compound & space group & system & functional & remark & common logarithm of the diffusion constant in m² s⁻¹ at 100 °C & common logarithm of the diffusion constant in m² s⁻¹ at 400 °C & common logarithm of the diffusion constant in m² s⁻¹ at 800 °C & Arrhenius activation energy Ea of diffusion at 400 °C [eV] & log₁₀[D₀/(m² s⁻¹)] at 400 °C \\
\hline
Hf & P63/mmc & F migration by the interstitial mechanism, in the slowest direction, nearly isotropic & r2SCAN + harmonic transition-state theory & not checked against measurements & -26.4 & -17.5 & -13.4 & 1.47 & -6.5 \\
MoSi₂ & I4/mmm & chlorine hopping between interstitial positions, Cl kicks out Si and occupies its site during migration, slowest axis ∥ [001] & RPBE + harmonic transition-state theory on rescaled r2SCAN geometries and vibrations & not checked against measurements; one saddle of the network is mostly a move of host atoms, with an assumed prefactor; most of the impurity would be trapped at vacancies, so a measured diffusivity would be lower & -25.9 & -16.6 & -12.4 & 1.54 & -5.0 \\
Ni₂Si & Pnma & bromine hopping between interstitial positions, Br on the Si site with that atom kicked out in the ground state, along the fastest diffusion direction, [001] & RPBE + harmonic transition-state theory on rescaled r2SCAN geometries and vibrations & not checked against measurements; the whole cell distorts with the interstitial, so it may depend much on the cell's size; the small cell strains the interstitial, raising its energy; the small cell strains the saddle, raising its energy; the whole cell distorts at a saddle, so it may depend much on the cell's size; one saddle of the network is mostly a move of host atoms, with an assumed prefactor; an unconverged hop may be higher; a lower path may have been missed; most of the impurity would be trapped at vacancies, so a measured diffusivity would be lower & -17.7 & -13.0 & -10.8 & 0.78 & -7.1 \\
Ti5Si3 & P63/mcm & F migration by the interstitial mechanism, in the slowest direction, within the (001) plane & PBEsol + harmonic transition-state theory on rescaled r2SCAN geometries and vibrations & not checked against measurements & -62.9 & -37.5 & -25.6 & 4.24 & -5.7 \\